{"formula": "IrNiGeSi", "sg": "Pmn2₁", "case": "+4.5% shear strain between [010] and [001]", "xc": "GGA-PBE", "density of states within about 0.2 eV of the Fermi level [states/eV per atom]": 0.190}